Simulation summary

1. clean Co(0001), surface Co atom (bonded to 9 Co, and to Cl and Mo of the adsorbate; 0.3 Å above the adsorbate-free surface's top heavy atom) beside the adsorbed product of the step MoO2Cl* → MoO2* + Cl* (earlier: MoO2Cl2 dissociates at its bond to Cl), adsorption density 1.19 nm⁻²: PBEsol ΔSCF on r2SCAN+rVV10 geometries (remark: its lab check passed, but had no case like this; its calibration, in a metal, may not carry over; the product may have lower forms; about the mean of a spin-split line) E$_B$(Co 2p3/2) (E$_F$ = 0, calibrated to one experimental line) 778.15 eV
2. bare CoSi2(111), ending in a Si-Co-Si trilayer, surface Co atom (bonded to 7 Si, and to C of the adsorbate; 0.3 Å below the adsorbate-free surface's top heavy atom) beside reacted Mo(CO)6 (split into C5MoO5 (on Co and Si) and CO (on Co)), coverage 0.91 per nm²: PBEsol ΔSCF on r2SCAN+rVV10 geometries (remark: its lab check passed, but had no case like this; its calibration, in a metal, may not carry over; other products may be lower) E$_B$(Co 2p3/2) (E$_F$ = 0, calibrated to one experimental line) 779.09 eV